Calculated properties

Q: What does r2SCAN meta-GGA give for an O atom (bonded to 2 In, 1 Ga and 1 Zn; 3.71 Å from the defect) at interstitial H (charge +1; as a hydroxyl; nearest metals Zn at 2.6 Å, In at 2.6 Å, In at 2.7 Å, Ga at 3.4 Å and Ga at 3.4 Å) in non-crystalline InGaZnO4 formed by cooling at 270 kelvin per picosecond (remark: such values missed their lab check; a learned potential made the glass)?
A: The ¹⁷O quadrupolar coupling constant C_Q is 3.27 MHz and the asymmetry parameter η of the electric field gradient tensor is 0.33.